First-principles data

compound & space group & functional & result \\
\hline
Be3BC & R-3m & r2SCAN+rVV10 & calculated band gap 0.00 eV \\
orthorhombic Er-Ru-Sn compound ErRuSn & No. 62 & PBE & density 10.22 g/cm³; energy above competing phases 14 meV/atom; states at Fermi level 0.61 per eV per atom \\
tetragonal iron beryllium phosphide (Fe4BeP) & No. 97 & PBE & density 6.93 g/cm³; energy above competing phases -2 meV/atom; cohesive energy 4.79 eV/atom; states at Fermi level 0.75 per eV per atom \\
orthorhombic yttrium scandium sulfide (YScS3) & No. 62 & r2SCAN & calculated band gap 2.14 eV \\
monoclinic NiPdP2S2 & No. 4 & r2SCAN & volume 16.7 Å³ per atom \\
rhombohedral lanthanum indium aluminum oxide (La2InAlO6) & No. 148 & r2SCAN & net magnetic moment 0.00 μB per atom \\
tetragonal Mn-Rh-Pt-Zn compound MnRhPtZn & No. 99 & r2SCAN & volume 14.0 Å³ per atom \\
Na2PdP & R3m & r2SCAN & shear modulus 23 GPa; Young's modulus 58 GPa \\
rhombohedral LiAl(CO3)2 & No. 148 & an optimally tuned hybrid & calculated band gap 8.98 eV \\
cubic indium niobium oxide (InNbO3) & No. 227 & r2SCAN & formation energy -2.28 eV per atom \\
cubic Pd-Bi compound PdBi & No. 215 & r2SCAN & formation energy -0.14 eV per atom \\
tetragonal MgAlBO4 & No. 82 & r2SCAN & formation energy -2.80 eV per atom \\
U2O3Cl4 & C2/m & r2SCAN+rVV10 & density 5.42 g/cm³; energy above competing phases 21 meV/atom; cohesive energy 5.60 eV/atom \\
SrPdO3 & Pm-3m & HSE06 & calculated band gap 0.00 eV \\
cubic Li6O(PO4)Cl & No. 216 & r2SCAN & net magnetic moment 0.00 μB per atom \\
MnIBr & Pmn21 & r2SCAN & net magnetic moment 0.00 μB per atom \\